DFT results

compound; space group; system; method; formation energy [eV]
BaTaO3; Pm-3m; neutral V_Ta, vs. pure elements, 35 atoms/cell; PET-OMat-S (machine-learned potential); -0.56